DFT results

Task: estimate the scalar-relativistic CCSD(T) result for an isolated pair of neutral K and Ni atoms (lowest electronic state found, relative to the separate atoms) (remark: not checked against measurements).
Answer: interaction energy (0.2 Å apart) 9998.8 eV, interaction energy (0.25 Å apart) 6196.9 eV, interaction energy (0.3 Å apart) 3982.5 eV, interaction energy (0.35 Å apart) 2670.1 eV, interaction energy (0.4 Å apart) 1870.9 eV and interaction energy (0.45 Å apart) 1363.5 eV

Task: estimate the rev-vdW-DF2 result for Mo adatoms on a Mo(321) slab (in-plane cell area 1.11 nm²) (remark: lies above a mixture of thinner and denser layers in rev-vdW-DF2).
Answer: work function (3.6 per nm²) 4.35 eV, mean Bader charge per adsorbate (3.6 per nm²) -0.12 e, work function (7.2 per nm²) 4.32 eV, mean Bader charge per adsorbate (7.2 per nm²) -0.11 e, work function (9.0 per nm²) 4.34 eV and mean Bader charge per adsorbate (9.0 per nm²) -0.09 e

Q: What does ωB97M-V//ωB97X-D3(BJ) give for gaseous Zn(tBu)⁺ (cation of: (tert-butyl)zinc)?
A: The ground-state spin multiplicity is 1.

Q: What does HSE06 on r2SCAN geometries give for an O atom (bonded to 1 In and 2 Ga; 3.65 Å from the defect) at an O vacancy holding two H (charge +2; as one H on metal and a hydroxyl; the missing O was bonded to 1 In and 2 Zn; nearest metals Zn at 1.9 Å, In at 2.2 Å, Zn at 2.4 Å, In at 3.1 Å and Zn at 3.6 Å) in amorphous In-Ga-Zn oxide (In:Ga:Zn = 2:1:3) (remark: such values missed their lab check; a learned potential made the glass)?
A: The quadrupole coupling C_Q of ¹⁷O is 5.33 MHz.

Q: What does ωB97M-V/SMD//B3LYP-D4 give for the third transition state in the aqueous cleavage of the Si-O bond of Si(OSiH3)(OH)F-OSiH3 (a cluster model of SiO2) by acid hydrolysis with H3O⁺ (3 further explicit waters, etchant at 1 mol/L, associative path; at this point: Si-O breaks)?
A: The Si-O Wiberg bond order (bond to the leaving group) is 0.21, the intrinsic atomic orbital charge on the central Si is 1.96 e and the intrinsic atomic orbital charge on the leaving O is -0.86 e.

Q: What does HSE06 on r2SCAN geometries give for Cd-doped InP (F-43m, 6.25% of In sites substituted, 1.2×10²¹ cm⁻³) (periodic impurity array (q = 0), undoped r2SCAN+rVV10 latt. params., w/o SOC) (remark: not checked against measurements)?
A: The band velocity relative to the undoped band's (corrected for the array's band folding, at the Fermi surface) is 1, the spectral weight kept by the unfolded band (at the Fermi surface) is 87 %, the share of the band on Cd (at the Fermi surface) is 4.3 % and the share of the band on the replaced atom before doping (at the Fermi surface) is 1.6 %.

Task: estimate the RPBE//rev-vdW-DF2 result for Al(iPr-amd) adsorbed on Al-terminated θ-CuAl2(001) (iPr-amd: N,N'-diisopropylacetamidinate) (remark: the same calculation in rev-vdW-DF2 missed its lab check).
Answer: formation energy (against Al(s), CH4(g), NH3(g) and H2(g)) 8.57 eV

Task: estimate the r2SCAN-D4/SMD//B3LYP-D4 result for the aqueous oxidation of the Si-Si bond of SiH2(OH)-Si(SiH3)(GeH3)2 (a cluster model of SiGe) by peracetic acid (3 more waters included explicitly, 1 mol dm⁻³ etchant, oxidation proceeds stepwise) (remark: this method missed its lab check).
Answer: Gibbs energy barrier at 25 °C (largest rise from the reactants or any minimum reached first) 73.4 kJ/mol and log10 of the Eyring rate per bond in s⁻¹ (25 °C, 1 mol/L of etchant) -0.1

Q: What does rev-vdW-DF2//r2SCAN+rVV10 give for the etch step (*N)2(*NH)Si(SH) + H2O(g) → (*N)2(*NH)Si(OH) + H2S(g) (H2O replacing SH) on (0001) surface of β-Si₃N₄ terminated by NH₂ (6.0 nm⁻²) and NH (6.0 nm⁻²) (simulation cell of 1.50 nm²) (remark: r2SCAN+rVV10 missed its lab check on barriers; a higher saddle may lie on the way)?
A: The activation barrier (from the adsorbed state) is 1.71 eV, the transition-state energy (relative to the separated reactants) is 1.32 eV and the reverse barrier (from the adsorbed products) is 2.25 eV.

Q: What does r2SCAN+rVV10 give for a two-dimensional SnTe monolayer with the SnS-type lattice (ε_biaxial = +2%, homogeneous +P to −P switching, clamped cell) (remark: not checked against measurements)?
A: The switching barrier is 22.68 meV per 4-atom cell.

Q: What does rev-vdW-DF2//r2SCAN+rVV10 give for the reaction N(g) → N(surface) on N adsorbed on clean Ni(100), coverage 1.0 nm⁻² (surface area of 0.96 nm² per cell) (remark: r2SCAN+rVV10 missed its lab check; its electronic state is in doubt)?
A: The mean reaction energy (from zero up to this coverage) is -6.25 eV.

Q: What does PBE0-D3(BJ)//ωB97X-D3(BJ) give for a gas-phase RhCl₃ + SiH₂ → Rh(SiH₂Cl)Cl₂ insertion intermediate (in the singlet state, with the new bonds and those yet to be cleaved) (remark: not checked against measurements; a ground state's spin is unsure)?
A: The enthalpy at 298 K relative to the separated reactants is -413.8 kJ/mol.

Q: What does DFT (r2SCAN) give for iron in an interstitial position in gallium nitride?
A: The distance from the Fe atom to its nearest neighbour, N (charge +3) is 1.94 Å, the distance from the Fe atom to its nearest neighbour, N (charge +2) is 1.92 Å, the distance from the Fe atom to its nearest neighbour, N (charge +1) is 2.07 Å and the distance from the Fe atom to its nearest neighbour, N (charge 0) is 1.97 Å.

Task: estimate the CCSD(T)//ωB97X-D3(BJ) result for the gas-phase dissociation GaMe(OMe) → Ga(OMe) + CH3 (remark: not checked against measurements).
Answer: bond dissociation energy at 0 K 0.86 eV

Task: estimate the rev-vdW-DF2 result for an ordered monolayer of the aminosilane C12H29NSi (O-H* + R-SiMe2(NMe2) → O-SiMe2R* + HNMe2, R = octyl) on α-cristobalite SiO₂(101) with 4.9 Q³ silanols per nm² (coverage 2.45 molecules nm⁻², 2 per surface cell) (remark: this kind of calculation missed its lab check).
Answer: monolayer thickness (from the uncoated surface's top atom to the molecules', not counting H) 6.8 Å

Q: What does r2SCAN+rVV10 give for Cl substituting for Co at the coincidence interface of Si-terminated CoSi2(111) with two sheets of graphene (area per solute 1.10 nm², commensurate at 3:7 surface cells, twist angle of 10.9°, in-plane strains of 0.1% and 0.1% in the graphene) (remark: the same calculation in r2SCAN missed its lab check; an idealized interface, with no sites tried inside the graphene)?
A: The Rice-Wang change in the work of separation per solute atom (negative if embrittling) (solute on the CoSi2 fracture surface) is -0.84 eV and the change in the work of separation per area (solute on the CoSi2 fracture surface) is -0.12 J/m².

Q: What does rev-vdW-DF2 give for the elementary step O₂* → 2O* on Ir(111) with an O precoverage of 5.8 × 10¹⁴ atoms/cm² (in-plane cell area 1.03 nm²) (remark: this method missed its lab check on clean surfaces' barriers)?
A: The activation barrier from the adsorbed reactant is 0.20 eV, the reverse activation barrier from the separately adsorbed products is 1.99 eV and the energy of the transition state less that on the clean surface, both relative to the gas is 0.31 eV.

Task: estimate the DFT (r2SCAN) result for ZB ZnO containing 8.33% strontium (cation basis) (stress-free, Zn₄₄Sr₄O₄₈ SQS supercell, one configuration) (remark: not checked against measurements).
Answer: lattice constant a 4.622 Å

Task: estimate the ωB97M-V//ωB97X-D3(BJ) result for the unimolecular gas-phase decomposition of the rearranged CrO₂Cl₂ monocation to CrO₂Cl + Cl⁺ (remark: not checked against measurements; unsure, as CCSD(T) disagrees; the double hybrid and the other functionals disagree).
Answer: dissociation energy at 0 K 4.52 eV

Q: What does DFT (PBEsol) give for Mg-substituted wurtzite ZnO (50% cation-site substitution) ((0001) film, equibiaxial strain 0%, one SQS realization (Zn₂₄Mg₂₄O₄₈), single polarization domain) (remark: not checked against measurements)?
A: The piezoelectric constant e33 is 1.48 C/m², the piezoelectric constant e31 is -0.64 C/m², the piezoelectric constant e15 is -0.45 C/m² and the piezoelectric constant e31,f of a clamped film is -1.49 C/m².

Q: What does transition-state theory on optB88-vdW//r2SCAN+rVV10 give for the reaction [C4H11O3P]* + Ru(tmm)(CO)3 → [C4H11O3P]Ru(tmm)(CO)2* + CO (Ru(tmm)(CO)3 = tricarbonyl(trimethylenemethane)ruthenium) at a full inhibitor layer of butylphosphonic acid (bound by BuPO3H2 + OH* → PC4H10O3* + H2O; 4.5 per nm²), less one molecule per cell, on hydroxylated m-ZrO₂(1̄11) slab carrying 4.5 bridging OH per nm² (at a gas pressure of 10 Pa, in a 1.33 nm² simulation cell) (remark: not checked against measurements; from a constrained structure, not a true saddle; the reference layer relaxed to a lower form; with estimated vibrations)?
A: The log10 of the net rate per site in s⁻¹, ignoring competing reactions (150 °C) is -19.5, the log10 of the net rate per site in s⁻¹, ignoring competing reactions (250 °C) is -15.9 and the log10 of the net rate per site in s⁻¹, ignoring competing reactions (350 °C) is -13.4.

Q: What does rev-vdW-DF2 give for the band of the O-H stretch of OH bonded to two Al (the lower in wavenumber of 2 such; one mode per cell) at the reacting site before the step O-H* + SiMe3Cl → O-SiMe3* + HCl on (0001)-oriented α-Al₂O₃ with a hydroxylated surface (15.3 bridging OH sites/nm²) (in-plane cell area of 1.4 nm²)?
A: The mean length of the stretching bonds is 0.972 Å.

Task: estimate the DFT (r2SCAN) result for the inclusion of four cubically stacked layers on (0001) in ZnO (P63mc) (both faces together).
Answer: expansion normal to the fault 0.049 Å and step in an electron's potential energy across the fault (going towards the cation face) -0.332 eV

Task: estimate the transition-state theory on optB88-vdW//r2SCAN+rVV10 result for bis(ethylcyclopentadienyl)ruthenium adsorbed on a full inhibitor layer of methanethiol (bound by MeSH → CH3S* + ½ H2; 6.2 per nm²) on pristine (100) surface of TiN (A = 1.78 nm² per cell) (remark: not checked against measurements; with estimated vibrations).
Answer: Arrhenius activation energy of molecular desorption (250 °C) 0.80 eV, log10 of the rate constant of molecular desorption in s⁻¹ (150 °C) 8.7, log10 of the rate constant of molecular desorption in s⁻¹ (250 °C) 10.6 and log10 of the rate constant of molecular desorption in s⁻¹ (350 °C) 11.8

Task: estimate the ωB97M-V/SMD//B3LYP-D4 result for the second intermediate that forms as the OH⁻ ion splits the Si–N bond of an aqueous Si(OH)₃-NHSiF₃ cluster used to model Si3N4 (3 further explicit waters, etchant at 1 mol/L, associative path; at this point: adduct).
Answer: Si-N Wiberg bond order (bond to the leaving group) 0.35, intrinsic atomic orbital charge on the central Si 1.87 e and intrinsic atomic orbital charge on the leaving N -1.03 e

Task: estimate the PBEsol ΔSCF on r2SCAN+rVV10 geometries result for a Si atom (bonded to N and 3 C) of intact adsorbed SiMe3(NEt2) on Ru(0001)-p(2×2)-O (θ = 1/4, hcp sites) (coverage = 0.99/nm2) (remark: its lab check passed, but had no case like this; the hole is probably overscreened in this small cell).
Answer: core-level Si 2p3/2 binding energy (from the Fermi level, calibrated to one measured line) 100.42 eV

Task: estimate the transition-state theory on ωB97M-V//PBE0-D3(BJ) result for the gas-phase reaction SiMe2(NMe2)2 → SiHMe2(NMe2) + MeN=CH2 (remark: not checked against measurements).
Answer: log10 of the high-pressure rate constant in s⁻¹ (200 °C) -23.6, log10 of the high-pressure rate constant in s⁻¹ (300 °C) -17.2 and log10 of the high-pressure rate constant in s⁻¹ (400 °C) -12.7

Task: estimate the r2SCAN ΔSCF on r2SCAN+rVV10 geometries result for a surface Ru atom (bonded to H, 6 Al and 4 Ru, and to Si of the adsorbate; 0.1 Å above the adsorbate-free surface's top heavy atom) beside reacted SiH2I2 (split into SiH (on Ru), H (on Ru), I (on Ru) and I (on Al and Ru)) on bare, unpassivated (110) RuAl (coverage = 1.00/nm2) (remark: its lab check passed, but had no case like this; its calibration, in a metal, may not carry over; other products may be lower).
Answer: core-level Ru 3d5/2 binding energy (from the Fermi level, calibrated to one measured line) 279.06 eV

Q: What does r2SCAN+rVV10 give for a slab model of the monoclinic HfO₂ (001) surface (P21/c, free-standing, 6 cation layers) (2×1 cell, bare, doped with 1 Si for Hf per 53 Å² cell, dopants in the outermost cation layer) (remark: not checked against measurements; includes a lasting rearrangement of the host; the k-mesh can miss a band edge)?
A: The ionisation energy (face near the dopants) is 7.76 eV, the ionisation energy (far face) is 6.91 eV, the electron affinity (face near the dopants) is 4.07 eV, the electron affinity (far face) is 3.22 eV and the theoretical band gap (counting any surface states) is 3.7 eV.

Task: estimate the ωB97M-V//ωB97X-D3(BJ) result for gaseous GeClBr3 (name: tribromochlorogermane).
Answer: Br 4p share of the orbital emptied by vertical ionization 100 % and root-mean-square radius of the orbital emptied by vertical ionization 2.4 Å

Q: What does LAK on r2SCAN geometries give for a Ga atom (bonded to 4 O; 3.95 Å from the defect) at an O vacancy (charge 0; the missing O was bonded to 2 In and 1 Ga; nearest metals Ga at 1.7 Å, In at 1.9 Å, In at 2.7 Å, In at 3.5 Å and In at 3.6 Å) in InGaZnO₄ in the amorphous state (remark: such values missed their lab check; a learned potential made the glass)?
A: The quadrupole coupling C_Q of ⁷¹Ga is -12.2 MHz.

Task: estimate the ωB97M-V//ωB97X-D3(BJ) result for the gas-phase dissociation GaCl2(OSiMe3)⁺ → GaCl(OSiMe3) + Cl⁺ (remark: not checked against measurements).
Answer: dissociation energy at 0 K 7.91 eV